DFT results

Compound	System	Functional	Remark	ΔV (electrostatic potential averaged over atomic sites, layer 2 − layer 1, counted from the bottom) [mV]	ΔV (electrostatic potential averaged over atomic sites, layer 3 − layer 2, counted from the bottom) [mV]	ΔV (electrostatic potential averaged over atomic sites, layer 4 − layer 3, counted from the bottom) [mV]	ΔV (electrostatic potential averaged over atomic sites, layer 5 − layer 4, counted from the bottom) [mV]
5-layer stack of BN in Ab Bc Ab Ba Ac stacking	site order: bottom to top, uppercase = anion	optB86b-vdW	not checked against measurements	156.8	-135.1	-1.1	114.4
a 5-layer stack of MoS2 in AbA BcB AbA BaB CbC stacking	sites lettered from the bottom, anions in capitals	rev-vdW-DF2	not checked against measurements	-51.2	60.0	1.3	53.0